At the r²SCAN on r²SCAN+rVV10 geometries level, a surface Mo atom (bonded to 10 Mo, and to Sn of the adsorbate; level with the adsorbate-free surface's top heavy atom) beside reacted Sn(NMe2)4 (split into C4H12N2Sn (on Mo) and 2 × C2H6N (on Mo)) on adsorbate-free Mo (110) facet (adsorbed at an areal density of 0.89/nm²) (remark: other products may be lower) shows a Bader atomic charge q(Mo) in the electronic ground state of -0.02 e and a Bader charge of Mo with the core hole (hole charge included) of -0.48 e.